Computed values

## GeSi4C (space group P3m1, No. 156), Al replacing Ge (Al_Ge), 1 of 4 replaced
RPBE results
remark: doubtful: it includes the strain energy of another functional's geometry
substitution energy: 0.01 eV

## Al4TeSeS2 (space group P3m1, No. 156), Ge replacing Al (Ge_Al) (site 3 of 4), 1 of 16 replaced
r²SCAN+rVV10 results
substitution energy: 1.31 eV

## delta-MoN (space group P63mc, No. 186), In replacing Mo (In_Mo) (site 1 of 2), 1 of 16 replaced
PET-OMAD-S (machine-learned potential) results
substitution energy: 3.70 eV

## Ge3Si7 (space group Cm), Al substituting for Ge (site 2 of 2), 1 in 9
PBE results
substitution energy: 0.64 eV